{"compound": "Nb2GaScO8", "space_group": "P2", "method": "DFT-r2SCAN", "theoretical energy gap [eV]": 3.53}
{"compound": "Cr4InNiS8", "space_group": "F-43m", "method": "DFT-HSE06", "theoretical energy gap [eV]": 1.54}
{"compound": "Sc(OCN)(OH)2", "space_group": "Ima2", "method": "DFT-HSE06", "theoretical energy gap [eV]": 5.22}
{"compound": "KO2", "space_group": "Immm", "method": "HSE06+D3", "theoretical energy gap [eV]": 2.33}
{"compound": "BaBi2Si3O12Te", "space_group": "P213", "method": "DFT-HSE06", "theoretical energy gap [eV]": 5.03}
{"compound": "SnRh", "space_group": "P-62m", "method": "DFT-PBEsol", "theoretical energy gap [eV]": 0.00}
{"compound": "Sn2SrP2", "space_group": "R-3m", "method": "DFT-HSE06", "theoretical energy gap [eV]": 0.06}
{"compound": "Bi5Rb11O12", "space_group": "Cm", "method": "DFT-HSE06", "theoretical energy gap [eV]": 1.99}